Simulation summary

GeRuS in Pmn2₁ was studied in r2SCAN+rVV10, where its calculated band gap equals 0.80 eV.
the Cu₁₂Al₄Ge₃SiS₂₀(11̄0) surface in P1 was studied in r²SCAN, where its surface energy equals 0.52 J/m2.
Within HSE06+D3, MoNCl in R3m is found to have a density of 5.87 g/cm³ and an energy above competing phases of 615 meV/atom.
BaNdNbVO₆ in P4̄2₁m was studied in r²SCAN, where its ratio of the second-greatest to the greatest of the three principal plasma energies equals 1, its share of sunlight that a flat surface absorbs equals 73 %, its transmittance of daylight through a film 200 nm thick equals 10 %, its plasmonic quality −ε1/ε2 at 555 nm equals 0.00, its reflectance at 555 nm equals 11 % and its contrast of the reflectance between polarisations at 555 nm equals 9 points.